Compound & Space group & Case & Functional & Remark & Result \\
\hline
YPt3As & I4mm & (100) facet, t_film = 10.0 Å & DFT-PBEsol & - & calculated energy band gap 0.0 eV \\
CuInS2 & - & (010) film, about 8 Å thick (on the ordered crystal's own axes), with O for the outermost S & MGGAC & - & ionization energy 4.8 eV \\
WMo2Se3Te3 & - & neutral Te-on-Se antisite defect (Te_{Se}) (next to 3 Mo) in a sheet, 27 atoms/cell & r2SCAN+rVV10 & doubtful & electron affinity 3.6 eV \\
AgZnGaS3 & Cm & (010) facet, t_film = 9.5 Å & DFT-PBEsol & - & calculated energy band gap 1.8 eV \\
Ba2PdPH & P21/m & (010) facet, t_film = 4.4 Å & DFT (LDA) & - & ionization energy 3.1 eV \\
ZrMoO5 & C2/c & N substituting for O (site 2 of 3), 5% N & r2SCAN+rVV10 & - & net magnetic moment of the simulation cell (spin only) 1 μ_B; largest atomic spin magnetic moment 0.745 μ_B \\
TaPtTe5 & P21/m & neutral Ta vacancy (V_{Ta}), 28-atom cell, μi = μi(pure element) & MACE-MPA-0 (machine-learned potential) & doubtful: it includes the strain energy of another functional's geometry & formation energy E_f 3.1 eV \\
Sr2CaPbTe4 & P2/m & neutral Te vacancy (next to 1 Ca, 2 Pb and 3 Sr), 32-atom cell, from the pure elements & hybrid DFT (HSE06) & doubtful: it includes the strain energy of another functional's geometry & formation energy E_f 3.4 eV \\
FeAl2 & P4/mmm & Ru-on-Fe substitution (Ru_{Fe}), 1/8 substitution & DFT (r2SCAN) & doubtful & substitution energy E_sub -1.0 eV \\
Hf5Te8 & C2/m & neutral B in an interstitial position (B_{i}), 26 atoms/cell & N12-SX & - & DOS within ~0.4 eV of EF 0.317 states/eV per atom \\
GeSSe & Pmm2 & 2D sheet, 1L nanosheet & optB88-vdW & - & formation energy -0.2 eV atom⁻¹ \\
Rb2LiTiCl6 & P-3m1 & (10-10) surface, 18.1 Å film & HSE12s & - & largest atomic spin magnetic moment 0.875 μ_B \\